Simulation summary

1. WTiSi4 (P4/nmm): MACE-MPA-0 (machine-learned potential) Voigt–Reuss–Hill shear modulus 125.8 GPa, isotropic Young's modulus in the Voigt–Reuss–Hill (VRH) scheme 308.7 GPa, c11 295.4 GPa, c12 154.4 GPa, c13 94.43 GPa, c33 421.8 GPa
2. Na2ScFeO4 (P2/m): MACE-MPA-0 (machine-learned potential) Voigt–Reuss–Hill shear modulus 63.28 GPa, isotropic Young's modulus in the Voigt–Reuss–Hill (VRH) scheme 158.8 GPa, VRH Poisson's ratio 0.255, longitudinal sound velocity v_l (polycrystalline) 7.117 km/s, transverse sound velocity v_t of the polycrystalline aggregate 4.084 km/s, elastic Debye temperature θ_D 597.8 K